According to transition-state theory on ωB97M-V//PBE0-D3(BJ), the gas-phase reaction MoO2Cl2 + H2O → MoO2Cl(OH) + HCl (remark: not checked against measurements; the barrier from the reactants' complex may be much higher) has a log10(k′/s⁻¹), with k′ the pseudo-first-order rate constant at 100 Pa co-reactant and 200 °C of -2.8, a log10(k′/s⁻¹), with k′ the pseudo-first-order rate constant at 100 Pa co-reactant and 300 °C of -1.8 and a log10(k′/s⁻¹), with k′ the pseudo-first-order rate constant at 100 Pa co-reactant and 400 °C of -1.1.

At the transition-state theory on ωB97M-V//PBE0-D3(BJ) level, the gas-phase reaction Sc(OiPr)3 + H2O → Sc(OH)(OiPr)2 + iPrOH (remark: not checked against measurements; the saddle lies below the separated products; the reactants first form a complex; the barrier from the reactants' complex may be much higher) shows a log10(k′/s⁻¹), with k′ the pseudo-first-order rate constant at 100 Pa co-reactant and 400 °C of 6.2.